crystal  symmetry  theory  remark  formation enthalpy [eV atom⁻¹]
SnZrMo2S8  Amm2  rVV10  -  -0.76
C4H6N4O3Se2  P-1  HSE06+D3(BJ)  -  -0.12
Ga3Nb4  I4/mmm  DFT (PBEsol)  -  -0.19
HfLaP2  R-3m  RPA@r2SCAN  doubtful: it includes the strain energy of another functional's geometry  -1.48
ordered Ga0.375Al0.625As0.375Sb0.625  R3m  DFT (PBEsol)  -  -0.19
Hf6NO  P-3  OFR2  doubtful: it includes the strain energy of another functional's geometry  -1.26
ordered In0.25Sc0.125Al0.625N  Cm  r2SCAN+D3(BJ)-ATM  doubtful: it includes the strain energy of another functional's geometry  -1.23
NiGeOS  P4/nmm  rev-vdW-DF2  -  -0.63
Au4YLa3Ge4  C2/m  optB86b-vdW  doubtful: it includes the strain energy of another functional's geometry  -0.88
Pd3V2  I4/mmm  DFT (PBEsol)  -  -0.25
IrAg2SrF8  P2/m  r2SCAN meta-GGA  -  -2.14
C28H14O6  P21/c  SevenNet-0+D3(BJ) (machine-learned potential)  -  -0.28